First-principles data

r2SCAN run on HNSr2 (P-3m1, trigonal) finished: elastic constant C44 = 12.87 GPa, νH = 0.251, aggregate compressional wave velocity VP = 4.242 km s⁻¹, transverse sound velocity vt of the polycrystalline aggregate = 2.445 km s⁻¹, θD from elastic constants = 299.4 K
EAM (force field) run on Pt2Ag3 (R-3m) finished: elastic constant C44 = 36.53 GPa, νH = 0.359, aggregate compressional wave velocity VP = 3.844 km s⁻¹, transverse sound velocity vt of the polycrystalline aggregate = 1.800 km s⁻¹, θD from elastic constants = 241.4 K
SevenNet-0 (machine-learned potential) run on Fe6SiGe2 (P-62m) finished: elastic constant C44 = 53.77 GPa, νH = 0.362, aggregate compressional wave velocity VP = 5.109 km s⁻¹, transverse sound velocity vt of the polycrystalline aggregate = 2.375 km s⁻¹, θD from elastic constants = 344.2 K
PBEsol run on Mg2Pd (I4/mcm, tetragonal) finished: elastic constant C44 = 27.61 GPa, νH = 0.304, aggregate compressional wave velocity VP = 4.769 km s⁻¹, transverse sound velocity vt of the polycrystalline aggregate = 2.529 km s⁻¹, θD from elastic constants = 317.1 K